First-principles data

AgLi₂LaP₂ (silver lithium lanthanum phosphide) in P3̄m1, uniaxially strained by -3% along [0001] by PET-MAD-S 1.6 (machine-learned potential) -> energy relative to the unstrained cell 5.541 meV/atom, uniaxial stress, positive in tension -3.356 GPa
Ca-Au-Ga compound Ca₂AuGa₃ in Cm by HSE06 (remark: without LO-TO splitting) -> highest zone-center phonon frequency 211 cm-1
Ga2AlP2As in Cm, +1.6% uniaxial strain along [100], other dimensions held by HSE06 -> calculated band gap 2.07 eV
RbMg4Sb3 in R-3m by PBEsol -> mean electron effective mass 0.29 m_e
Pb₆SiO₈ in F4̄3m, same cell size and shape as Sn₆SiO₈ by LAK -> median energy of the optical transitions 5.822 eV
NaGeCl3 in R3c, +1.5% biaxial strain in the (0001) plane by GAM (remark: without LO-TO splitting) -> highest zone-center phonon frequency 280 cm-1
HfSeTe in P3m1, +3.6% uniaxial strain along [11-20], other dimensions held by r2SCAN+D3(BJ) (remark: without LO-TO splitting) -> highest zone-center phonon frequency 206 cm-1
TaIn₂AsO₈ in Cmmm by HISS -> transverse speed of sound in a polycrystal 3.703 km/s, elastic Debye temperature 547.6 K